We ran r²SCAN+rVV10 on InGaS2 (Cm) and found that its heat of formation is -0.73 eV/atom.

We ran r2SCAN meta-GGA on gallium(II) oxide (Immm, #71) and found that its lattice parameter along the a axis is 3.310 Å, its b lattice parameter is 3.949 Å, its length of lattice vector c is 8.243 Å, its crystallographic density Dx is 5.285 g/cm3, its average nearest-neighbor distance ⟨dNN⟩ is 1.954 Å and its shortest Ga nearest-neighbor distance is 1.954 Å.

When ditantalum silicide (I4/mcm, #140) (+3% biaxial strain parallel to (001), zero out-of-plane strain) is calculated with r²SCAN+rVV10, the DOS near EF (about ±0.2 eV) is 0.499 states/eV per atom.

When WC-type niobium(III) nitride (+3.6% shear, axes [11-20] and [0001]) is calculated with DFT (PBEsol) (remark: without LO-TO splitting), the top zone-centre optical mode is 580 1/cm.

When Ir3In (Pm-3m) is calculated with optB86b-vdW, the DOS near EF (about ±0.2 eV) is 1.060 states/eV per atom, the G_Hill is 89.35 GPa, the aggregate Young's modulus Y (VRH) is 240.8 GPa, the C11 is 329.1 GPa, the C12 is 230.1 GPa and the C44 is 132.6 GPa.

We ran r2SCAN meta-GGA on Pt2CuAl5 (Pm) (on the lattice of Ni2CuAl5) and found that its average nearest-neighbor distance ⟨dNN⟩ is 2.519 Å and its mean distance between the platinum site and the 12 closest atoms is 2.684 Å.

When PbSr3S4 (lead strontium sulfide) (P4/mmm, #123) (with the lattice vectors of BaSr3S4) is calculated with HSE06 hybrid DFT, the average nearest-neighbor distance ⟨dNN⟩ is 3.052 Å and the mean distance between the lead site and the 6 closest atoms is 3.068 Å.

When Y6Co4NiPd intermetallic (I4/mmm, #139) (+1.2% uniaxial deformation along [100]) is calculated with DFT (PBEsol), the volume is 18.6 Å³/atom.

We ran PET-OMat-S (machine-learned potential) on Ag2LiNbS3Se (Cm, #8) and found that its heat of formation is -0.71 eV/atom.

When BaCdCu2Zn (F222) is calculated with PET-MAD-S 1.6 (machine-learned potential), the volume is 21.6 Å³/atom.

Experiment gives CaH2 (Pnma) a formation enthalpy of -44.5 kcal/mol (298 K). We ran RPA@r²SCAN on calcium dihydride (Fm-3m, #225) and found that its heat of formation is -0.62 eV/atom.

When NbTaB2 (Pmc21) is calculated with DFT (PBEsol), the θD^el is 655.1 K.

We ran r2SCAN meta-GGA on Cu2MgSiS3Te (Cm) and found that its softest optical mode frequency at q = 0 (negative if unstable) is 66.90 1/cm.

We ran r²SCAN+D3(BJ) on Al2GaP3 (aluminum gallium phosphide) (R3, #146) and found that its volume is 20.2 Å³/atom.

When YPt2Zn3 intermetallic (Cmmm, #65) is calculated with WC, the DOS near EF (about ±0.4 eV) is 0.457 states/eV per atom.

When ordered Mg0.5Hg0.5S (R-3m, #166) is calculated with DFT (PBEsol), the computed VBM–CBM gap is 1.58 eV.